First-principles data

Cu2PbTe3 (Imm2), at 2 GPa | mBEEF | density of states within about 0.2 eV of the Fermi level: 0.474 states/eV per atom
TiMo₃Se₅Te₃ (Cm), +2.25% biaxial strain in (100), no Poisson relaxation | r²SCAN+D3(BJ) | mean distance to the nearest neighbour: 2.595 Å | shortest distance from Mo to its first shell of neighbours: 2.534 Å | longest distance from Mo to its first shell of neighbours: 2.790 Å
TaRhAl5 (P4/mmm) | hybrid DFT (HSE06) | computed band gap: 0.0 eV
KBe₄As₂P (C2/m) | DFT (r2SCAN) (remark: doubtful) | electron effective mass: 0.35 m_e
SrHfPb₂O₆ (F4̄3m) | DFT-PBEsol (remark: doubtful) | hole mass (harmonic mean over directions): 1.461 m_e
Fe₃Co₃Pd₂ (P4mm), pressurized to 6 GPa | DFT-PBEsol | change in volume: -2.632 %
Ni₉AuSi₂ (P4/mmm) | DFT (r2SCAN) | magnetic moment: 0.2 μB/atom
Ag3AsS4 (Pmn21), at 2 GPa | hybrid DFT (HSE06) | longest distance from As to its first shell of neighbours: 2.178 Å | change in volume: -3.814 %